First-principles data

Compound, Space group, Functional, Result
CaMoN₃, C2/m, r²SCAN, conduction-band density-of-states effective mass 5.9 m_e; effective conduction band density of states (300 K) 3.6e+20 cm^-3; spacing of the two lowest CBs 0.63 eV; hole eff. mass 2.6 m_e; valence-band density-of-states effective mass 12 m_e; NV (300 K) 9.9e+20 cm^-3
CoPO4, Pca21, r2SCAN+U, conduction-band density-of-states effective mass 5.1 m_e; effective conduction band density of states (300 K) 2.9e+20 cm^-3; E(next same-spin CB) − E(lowest CB) 0.00 eV; energy of the opposite-spin conduction band minimum above the CBM 0.07 eV; hole eff. mass 20 m_e; valence-band density-of-states effective mass 16 m_e
RbTlInCl3, C2/m, r2SCAN+rVV10, conduction-band density-of-states effective mass 2.0 m_e; effective conduction band density of states (300 K) 7.3e+19 cm^-3; spacing of the two lowest CBs 0.30 eV; hole eff. mass 0.95 m_e; valence-band density-of-states effective mass 1.6 m_e; NV (300 K) 5.3e+19 cm^-3
Pt(NH3)4Cl2, I4/mmm, r2SCAN+rVV10, conduction-band density-of-states effective mass 0.60 m_e; effective conduction band density of states (300 K) 1.2e+19 cm^-3; spacing of the two lowest CBs 0.18 eV; hole eff. mass 4.7 m_e; valence-band density-of-states effective mass 12 m_e; NV (300 K) 9.8e+20 cm^-3
scandium oxysulphide (Sc₂O₂S), P3̄m1, r²SCAN, conduction-band density-of-states effective mass 1.3 m_e; effective conduction band density of states (300 K) 3.8e+19 cm^-3; spacing of the two lowest CBs 1.32 eV; hole eff. mass 0.83 m_e; valence-band density-of-states effective mass 2.7 m_e; NV (300 K) 1.1e+20 cm^-3
Hg₂OsCl₈, C2/m, r2SCAN+rVV10, conduction-band density-of-states effective mass 18 m_e; effective conduction band density of states (300 K) 2e+21 cm^-3; E(next same-spin CB) − E(lowest CB) 0.02 eV; hole eff. mass 4.2 m_e; valence-band density-of-states effective mass 4.6 m_e; NV (300 K) 2.4e+20 cm^-3
C₁₈H₁₄FNO₄, P2₁, r2SCAN+rVV10, conduction-band density-of-states effective mass 4.3 m_e; effective conduction band density of states (300 K) 2.3e+20 cm^-3; spacing of the two lowest CBs 0.13 eV; hole eff. mass 32 m_e; valence-band density-of-states effective mass 13 m_e; NV (300 K) 1.1e+21 cm^-3
CaZn3Sn4O12, Im-3, r²SCAN, conduction-band density-of-states effective mass 0.25 m_e; effective conduction band density of states (300 K) 3.1e+18 cm^-3; spacing of the two lowest CBs 4.51 eV; hole eff. mass 7.9 m_e; valence-band density-of-states effective mass 22 m_e; NV (300 K) 2.6e+21 cm^-3
KLiPb₂Br₆, R3, r2SCAN+rVV10, conduction-band density-of-states effective mass 3.5 m_e; effective conduction band density of states (300 K) 1.6e+20 cm^-3; spacing of the two lowest CBs 0.05 eV; hole eff. mass 0.76 m_e; valence-band density-of-states effective mass 0.72 m_e; NV (300 K) 1.5e+19 cm^-3
K₃InSi₂O₇, P6₃/mmc, r²SCAN, conduction-band density-of-states effective mass 0.46 m_e; effective conduction band density of states (300 K) 7.9e+18 cm^-3; spacing of the two lowest CBs 0.76 eV; hole eff. mass 2.0 m_e; valence-band density-of-states effective mass 3.6 m_e; NV (300 K) 1.7e+20 cm^-3
Ni₅(PO₄)₄, P1̄, r2SCAN+U, conduction-band density-of-states effective mass 14 m_e; effective conduction band density of states (300 K) 1.3e+21 cm^-3; E(next same-spin CB) − E(lowest CB) 0.00 eV; hole eff. mass 5.7 m_e; valence-band density-of-states effective mass 5.2 m_e; NV (300 K) 3e+20 cm^-3
Mn₃GeBr₈, R3̄m, r2SCAN+U+rVV10, conduction-band density-of-states effective mass 2.1 m_e; effective conduction band density of states (300 K) 7.6e+19 cm^-3; E(next same-spin CB) − E(lowest CB) 0.00 eV; hole eff. mass 2.6 m_e; valence-band density-of-states effective mass 6.7 m_e; NV (300 K) 4.3e+20 cm^-3
Li6BrCl5, C2/m, r²SCAN, conduction-band density-of-states effective mass 0.46 m_e; effective conduction band density of states (300 K) 7.8e+18 cm^-3; spacing of the two lowest CBs 0.30 eV; hole eff. mass 1.7 m_e; valence-band density-of-states effective mass 2.7 m_e; NV (300 K) 1.1e+20 cm^-3
ZnCo2F6, P-31m, r2SCAN+U, conduction-band density-of-states effective mass 0.59 m_e; effective conduction band density of states (300 K) 1.1e+19 cm^-3; E(next same-spin CB) − E(lowest CB) 0.10 eV; hole eff. mass 23 m_e; valence-band density-of-states effective mass 23 m_e; NV (300 K) 2.8e+21 cm^-3
AlVMoO₇, Pnma, r²SCAN, conduction-band density-of-states effective mass 11 m_e; effective conduction band density of states (300 K) 9e+20 cm^-3; spacing of the two lowest CBs 0.00 eV; hole eff. mass 4.4 m_e; valence-band density-of-states effective mass 5.7 m_e; NV (300 K) 3.4e+20 cm^-3
Cd₂PdF₈, C2/m, r²SCAN, conduction-band density-of-states effective mass 9.1 m_e; effective conduction band density of states (300 K) 6.9e+20 cm^-3; spacing of the two lowest CBs 0.19 eV; hole eff. mass 4.8 m_e; valence-band density-of-states effective mass 10 m_e; NV (300 K) 8e+20 cm^-3
melilite-type K₂CoV₂O₇, -, r2SCAN+U, conduction-band density-of-states effective mass 13 m_e; effective conduction band density of states (300 K) 1.1e+21 cm^-3; E(next same-spin CB) − E(lowest CB) 0.00 eV; energy of the opposite-spin conduction band minimum above the CBM 0.07 eV; hole eff. mass 11 m_e; valence-band density-of-states effective mass 9.6 m_e
MgCdPdO4, Imma, r²SCAN, conduction-band density-of-states effective mass 0.75 m_e; effective conduction band density of states (300 K) 1.6e+19 cm^-3; spacing of the two lowest CBs 0.14 eV; hole eff. mass 2.2 m_e; valence-band density-of-states effective mass 7.4 m_e; NV (300 K) 5e+20 cm^-3
Na₁₄Cd₂O₉, P3̄, r²SCAN, conduction-band density-of-states effective mass 0.35 m_e; effective conduction band density of states (300 K) 5.2e+18 cm^-3; spacing of the two lowest CBs 1.96 eV; hole eff. mass 27 m_e; valence-band density-of-states effective mass 25 m_e; NV (300 K) 3.2e+21 cm^-3
C₃₄H₂₀N₂O₈, P1̄, r2SCAN+rVV10, conduction-band density-of-states effective mass 8.6 m_e; effective conduction band density of states (300 K) 6.3e+20 cm^-3; spacing of the two lowest CBs 0.72 eV; hole eff. mass 4.2 m_e; valence-band density-of-states effective mass 5.3 m_e; NV (300 K) 3e+20 cm^-3
Ag₂BiO₃, Pnn2, r²SCAN, conduction-band density-of-states effective mass 3.8 m_e; effective conduction band density of states (300 K) 1.8e+20 cm^-3; spacing of the two lowest CBs 0.00 eV; hole eff. mass 1.3 m_e; valence-band density-of-states effective mass 1.3 m_e; NV (300 K) 3.9e+19 cm^-3
Na₂LiVS₄, Pmn2₁, r²SCAN, conduction-band density-of-states effective mass 2.6 m_e; effective conduction band density of states (300 K) 1.1e+20 cm^-3; spacing of the two lowest CBs 0.13 eV; hole eff. mass 1.8 m_e; valence-band density-of-states effective mass 1.9 m_e; NV (300 K) 6.5e+19 cm^-3
Ac2HgPuO8, P2/m, r²SCAN, conduction-band density-of-states effective mass 15 m_e; effective conduction band density of states (300 K) 1.5e+21 cm^-3; E(next same-spin CB) − E(lowest CB) 0.51 eV; hole eff. mass 4.7 m_e; valence-band density-of-states effective mass 5.3 m_e; NV (300 K) 3e+20 cm^-3
BaPt₂P₃, P2₁/c, r²SCAN, conduction-band density-of-states effective mass 1.1 m_e; effective conduction band density of states (300 K) 2.9e+19 cm^-3; spacing of the two lowest CBs 0.00 eV; hole eff. mass 0.49 m_e; valence-band density-of-states effective mass 0.50 m_e; NV (300 K) 8.9e+18 cm^-3